Calculated properties

| formula | system | functional | remark | result |
|---|---|---|---|---|
| amorphous oxide of In and Ga in the atomic ratio 3:1 | O atom (neighbours Ga at 1.84 Å (which has 3 O), Ga at 1.91 Å (4 O), In at 2.27 Å (6 O); 2.16 Å from the defect) at an O vacancy (charge +1; the missing O was bonded to 1 In and 2 Ga; nearest metals Ga at 1.7 Å, Ga at 2.2 Å, In at 2.2 Å, In at 3.2 Å and Ga at 3.2 Å) | HSE06 on r2SCAN geometries | not checked against measurements; a learned potential made the glass; this form is never the stable one in HSE06 | one-third of the trace of the ¹⁷O hyperfine tensor -53.4 MHz; ¹⁷O HFC tensor principal value of least magnitude -40.5 MHz; intermediate-magnitude principal component of the oxygen-17 hyperfine interaction -41.1 MHz; largest-magnitude principal component of the oxygen-17 hyperfine interaction -78.5 MHz |
| Mg-W co-doped m-Hf0.5Zr0.5O2 (P21/c), 3.12 cat% Mg and 3.12 cat% W | fully relaxed, single Hf15Zr15MgWO64 SQS | DFT-LDA | - | ⟨ε^S⟩, static relative permittivity 19.0; smallest principal component of the clamped static dielectric tensor 15.5; intermediate principal value of the clamped static dielectric tensor 19.7; largest principal static relative permittivity ε^S 21.7 |
| clean RuAl(110) | surface Al atom (bonded to 6 Ru and 4 Al, and to C of the adsorbate; level with the adsorbate-free surface's top heavy atom) beside intact adsorbed CH3, 1.00 nm⁻² coverage | PBEsol ΔSCF on r2SCAN+rVV10 geometries | its lab check passed, but had no case like this | Al 2p3/2 BE shift from the substrate signal 0.50 eV |
| β-Si3N4(0001) (6.0 NH2/nm², 6.0 NH/nm²) | C atom (in C9H17HfN2; bonded to 3 H and N; one of 4 alike) of the adsorbed product of the step N-H* + HfCp(NMe2)3 → N-Hf(C5H5)(NMe2)2* + HNMe2, 0.67 nm⁻² coverage | HSE06 ΔSCF on r2SCAN+rVV10 geometries | not checked against measurements; the product may have lower forms | C 1s binding energy shift vs. C bound to 3 H and N in HfCp(NMe2)3 vapor -0.98 eV |
| isolated slab with 5 metal-atom layers built from bulk P21/c ZrO2 in the (111) orientation | 1 × (O → 2 Cl) per face per cell, cell area 49 Å² | one-shot HSE06 on r2SCAN+rVV10 orbitals and geometries | not checked against measurements; the k-mesh can miss a band edge | IP (surface with the higher vacuum level) 8.58 eV; ionization potential (IP) at the face with the lower vacuum level 8.20 eV; higher-vacuum-level-side electron affinity 3.84 eV; EEA on the low-vacuum-level side of the slab 3.47 eV; computed energy band gap (counting any surface states) 4.74 eV |
| aqueous [CrCl2(OH)2(H2O)2]⁻ | octahedral, quartet | ωB97M-V/SMD//B3LYP-D4 with no outer waters | - | partial charge on Cr from IAO population analysis 1.38 e; mean partial charge per chlorine ligand in the intrinsic atomic orbital basis -0.69 e; IAO group charge averaged over the water ligands 0.11 e; ⟨q_IAO⟩ of the OH ligands -0.62 e; highest IAO charge on any H atom 0.428 e; spin population on Cr 2.91 |
| Cl dopant at the O site of amorphous Ga-Zn-O with cation ratio Ga:Zn = 2:1 | charge +1, as a chloride ion, with Cl bonded to Ga at 2.31 Å, Zn at 2.54 Å, Ga at 2.69 Å | r2SCAN meta-GGA | a learned potential made the glass | harmonic frequency of the defect's highest localized mode with the host clamped 284 cm⁻¹; Bader charge on that Cl atom -0.66 e |
| single Sn adatom on uncoated GaN(10-10) | unreacted with the surface | GGA-PBEsol | the same calculation in r2SCAN+rVV10 missed its lab check; the program warned about an electronic state | binding energy relative to the free atom (positive = bound) 2.86 eV |